Simulation summary

formula & symmetry & system & functional & remark & static ε$_r$ \\
\hline
silver tetraiodocadmate (Ag$_2$CdI$_4$) & I$\bar{4}$2m, tetragonal & - & DFT-r2SCAN & - & 6.4 \\
LiZn2GaS4 & I-42m & - & DFT-PBEsol & - & 8.4 \\
AgPbTeF & P4/nmm, tetragonal & pressure: 6 GPa & DFT-PBEsol & - & 37.4 \\
Sr$_2$HfZrO$_6$ & I4/m, tetragonal & - & DFT-PBEsol & doubtful: two programs disagree under PBEsol & 44.8 \\
Ga2Al3As5 & R3m & at 4 GPa & DFT-PBEsol & - & 12.4 \\
InAl$_6$N$_7$ & R3m, rhombohedral & uniaxial [0001] strain of -0.5% & DFT-r2SCAN & - & 8.6 \\
Al2C3N6 & R-3c & - & DFT-PBEsol & - & 8.9 \\
GaAlN$_2$ & R3m, rhombohedral & +2% biaxial strain parallel to (10$\bar{1}$0), zero out-of-plane strain & DFT-PBEsol & - & 10.0 \\
MgCdSSe & P3m1, trigonal & pressure: 1 GPa & DFT-PBEsol & doubtful & 8.3 \\
Be$_4$Se$_3$O & P$\bar{4}$3m, cubic & - & r2SCAN+D4 & - & 9.7 \\
MgCdZn$_4$Se$_2$Te$_4$ & C222, orthorhombic & - & DFT-PBEsol & doubtful & 10.9 \\
AgCuAl$_2$Te$_4$ & I$\bar{4}$, tetragonal & under biaxial strain of +3% in the (100) plane & DFT-r2SCAN & - & 10.2 \\
Sr$_2$SeF$_2$ & I4/mmm, tetragonal & - & DFT-PBEsol & - & 12.6 \\
In$_6$WO$_{12}$ & R$\bar{3}$, rhombohedral & +3% biaxial strain parallel to (0001), zero out-of-plane strain & DFT-PBEsol & - & 96.8 \\
antifluorite magnesium methanide & - & +3% biaxial strain parallel to (001), zero out-of-plane strain & BLYP & doubtful & 21.5 \\
Al$_2$Sn$_2$Si$_2$O$_{11}$ & P$\bar{1}$, triclinic & - & r2SCAN+D3(BJ) & - & 7.8 \\